First-principles data

| Compound | System | Functional | Remark | Result |
|---|---|---|---|---|
| the aqueous oxidation of the Si-Si bond of Si(OH)3-SiH(SiH3)2 (a cluster model of silicon) by H2O2 | 3 further explicit waters, etchant at 1 mol/L, multistep oxidation | PBE0-D3(BJ)/SMD//B3LYP-D4 | this method missed its lab check; the change with temperature is unreliable | log₁₀(k_TST/s⁻¹) per bond (80 °C, [etchant] = 1 M) -1.9 |
| (111)-oriented bixbyite Y₂O₃ with a clean surface | reaction Y(dmae)3* + 3 H* (on O) → Y vacancy holding 3 H + Y(dmae)3(g) (dmae = 2-dimethylaminoethoxide) at a top Y atom (originally bonded to 5 O), A = 1.94 nm² per surface cell | RPBE//r²SCAN+rVV10 | not checked against measurements; a state may be metastable | etch product desorption energy 2.73 eV |
| GaN (gallium(III) nitride) | complex of a Fe-on-Ga substitution and a B-on-Ga substitution, charge +1, spin 3, about C1 symmetry, nucleus: Fe with 4 N at 1.94 to 2.06 Å, part of the defect and with the most spin | r²SCAN on HSE06 geometries | transition-metal guests' couplings missed their lab check; a state with opposed spins is lower; not HSE06's ground state; the orbital term is left out, and may be large | isotropic hyperfine constant a of iron-57 -9.00 MHz; anisotropic ⁵⁷Fe hyperfine coupling constant b (A∥ = a + 2b) -0.17 MHz |
| amorphous InGaZnO4 of low density (5.53 g/cm³) | interstitial H (charge 0; as H on metal; nearest metals Zn at 1.7 Å, Zn at 1.8 Å, Ga at 2.6 Å, Ga at 3.3 Å and Zn at 3.3 Å) | HSE06 hybrid DFT | not checked against measurements; a learned potential made the glass | E(q) − ½[E(q−1) + E(q+1)], positive when this form is never stable, hydride only at -1 2.25 eV |
| Al(CH3)3 adsorbed on Rh(211) precovered with 1.7 hfac per nm² | 1.78 nm² cell, hfac: hexafluoroacetylacetonate | optB88-vdW//rev-vdW-DF2 | the same calculation in rev-vdW-DF2 missed its lab check on clean surfaces; the layer rearranges into a higher form than its reference, and a lower one may exist; an adsorbed state may be short-lived; it may split as it lands; the layer has a lower arrangement that the search missed; the search may have missed a lower arrangement of the layer; the clean surface's cell may differ in width | adsorption energy relative to that on the clean surface (positive = destabilized) 0.12 eV |
| amorphous InGaO_x (In/Ga = 1/5) | H atom (neighbours Ga at 1.72 Å (which has 4 O), In at 1.84 Å (4 O); nearest O at 2.38 and 2.42 Å) at an O vacancy with one H 3.9 Å away (charge 0; as H on metal; the missing O was bonded to 1 In and 2 Ga; the metals nearest to the vacant site are Ga at 1.8 Å, In at 1.8 Å, Ga at 2.3 Å, In at 3.3 Å and Ga at 3.5 Å) | r2SCAN meta-GGA | not checked against measurements; a learned potential made the glass; this form is never the stable one in HSE06 | isotropic part of the ¹H hyperfine tensor 3.1 MHz; principal hyperfine parameter Aii of ¹H (smallest in magnitude) 2.3 MHz; principal hyperfine parameter Aii of ¹H (second largest in magnitude) 2.5 MHz; principal hyperfine parameter Aii of ¹H (largest in magnitude) 4.6 MHz |
| NH₂/NH-terminated β-Si₃N₄(0001) (6.0 and 6.0 nm⁻², respectively) | reaction Ta-N-H* + AlCl3 → Ta-N-AlCl2* + HCl (next cycle's ligand exchange; following N-H* + TaCl5 → N-TaCl4* + HCl and then N-TaCl4* + NH3 → N-TaCl3(NH2)* + HCl and then N-TaCl3(NH2)* + NH3 → N-TaCl2(NH2)2* + HCl and then N-TaCl2(NH2)2* + NH3 → N-TaCl(NH2)3* + HCl and then N-TaCl(NH2)3* + NH3 → N-Ta(NH2)4* + HCl; the grafted Ta is bonded to one NH of the surface), lateral cell size 1.50 nm² | r²SCAN+rVV10 | this method missed its lab check on barriers; a higher saddle may lie on the way; a lower path may exist; the path ends above the lowest product, and the step's own rise may be far lower | effective barrier with desorption included (largest climb from any state to a later one along the reaction path) 2.23 eV |
| bare m-HfO₂(1̄11) surface | O atom (bonded to H and C, and to Hf of the surface; donating an H bond to O) of intact adsorbed EtCOOH, θ = 0.76 nm⁻² | HSE06 ΔSCF on r²SCAN+rVV10 geometries | its lab check passed, but had no case like this; at best metastable, as a reacted form is lower; a bond of the surface opens | O 1s BE (vs. E_vac of the adsorbate-free surface, one-point calibration to experiment) 537.72 eV; O 1s binding energy shift relative to the substrate peak 2.24 eV |
| clean (110) surface of W | reaction AlHMe2 → AlMe2* + H* (dissociative adsorption), lateral cell area of 1.13 nm² | r²SCAN+rVV10 | - | ZPE correction to the activation barrier, relative to the adsorbed state -0.06 eV; ZPE correction to the transition state energy, referenced to the separated reactants -0.01 eV; ΔZPE_ads before reaction 0.05 eV; change in zero-point energy from the separated reactants to the product 0.03 eV |
| NH/TiN(111) (1 ML, bulk-continuation N sites) | surface Ti atom (bonded to 3 N, and to N of the adsorbate; 0.7 Å above the adsorbate-free surface's top heavy atom) beside intact adsorbed NH2, θ = 1.08 nm⁻² | PBEsol ΔSCF on r²SCAN+rVV10 geometries | its lab check passed, but had no case like this; an idealized termination; its calibration, in a metal, may not carry over; at best metastable, as a reacted form is lower; a bond of the surface opens | Ti 2p3/2 BE (vs. EF, one-point calibration to experiment) 455.41 eV |
| H_i near the a-Al₂O₃/1L-MoS₂ interface | depth of 6.5 Å in amorphous Al₂O₃ from interface 1, 1 O neighbor(s) in charge state +1, 2 Al neighbor(s) in charge state -1 | HISS | one site in one model; shallow levels aren't counted | equilibrium defect charge for any Fermi-level position within the band gap of monolayer MoS₂ 1 e |
| rutile TiO2 with 2 Y for Ti and 1 O vacancy in 8 formula units | lowest arrangement found, (110) film clamped to the lattice of RuO2, space group Cm | r²SCAN+rVV10 | not checked against measurements; the rutile cell may be better seen as another phase, as it has trigonal-prismatic sites; the rutile cell is partly reconstructed; for one orientation of the dopants; the film keeps a shear from its dopants' order | imposed in-plane lattice strain via the basal cell edge (+ = tensile) -5.73 %; in-plane epitaxial strain applied through c (positive for tension) -0.98 % |